First-principles data

At the DFT-r2SCAN level, Y5Sn3Se (P63/mcm) shows an Y–Se nearest-neighbor distance of 2.85 Å and an Y–Sn nearest-neighbor distance of 3.16 Å.
At the DFT-r2SCAN level, Mg2GaO5B (No. 55) shows a B–O nearest-neighbor distance of 1.37 Å, a Ga–O nearest-neighbor distance of 1.93 Å and a Mg–O nearest-neighbor distance of 1.97 Å.
According to r2SCAN+U+rVV10, (NH4)2CrF5 (Pnma) has a N–H nearest-neighbor distance of 1.02 Å, a H–F nearest-neighbor distance of 1.73 Å and a Cr–F nearest-neighbor distance of 1.89 Å.
At the r2SCAN+rVV10 level, Bi4Au4Ba3 (No. 71) shows an Au–Bi nearest-neighbor distance of 2.78 Å and a Ba–Au nearest-neighbor distance of 3.57 Å.
According to DFT-r2SCAN, Sc2MgBi (P4/mmm) has a Sc–Sc nearest-neighbor distance of 3.04 Å, a Sc–Bi nearest-neighbor distance of 3.14 Å and a Mg–Bi nearest-neighbor distance of 3.16 Å.
At the r2SCAN+rVV10 level, HgBaS2 (No. 26) shows a Hg–S nearest-neighbor distance of 2.35 Å and a Ba–S nearest-neighbor distance of 3.16 Å.
According to r2SCAN+U, Cs2AlPu3O12 (C2/m) has an Al–O nearest-neighbor distance of 1.87 Å, a Pu–O nearest-neighbor distance of 1.89 Å and a Cs–O nearest-neighbor distance of 3.22 Å.
According to r2SCAN+rVV10, PI3 (No. 173) has a P–I nearest-neighbor distance of 2.48 Å.
At the DFT-r2SCAN level, CuNb3N (No. 63) shows a Nb–N nearest-neighbor distance of 2.15 Å and a Nb–Cu nearest-neighbor distance of 2.63 Å.
At the DFT-r2SCAN level, InCu2Ca5 (No. 140) shows a Cu–Cu nearest-neighbor distance of 2.43 Å, a Ca–Cu nearest-neighbor distance of 3.07 Å and a Ca–In nearest-neighbor distance of 3.34 Å.
According to r2SCAN+rVV10, SrHgAl2Br8 (R-3) has an Al–Br nearest-neighbor distance of 2.24 Å, a Sr–Br nearest-neighbor distance of 3.06 Å and a Hg–Br nearest-neighbor distance of 3.80 Å.
According to DFT-r2SCAN, CsPaGeO5 (C2/c) has a Ge–O nearest-neighbor distance of 1.77 Å, a Pa–O nearest-neighbor distance of 2.11 Å and a Cs–O nearest-neighbor distance of 2.86 Å.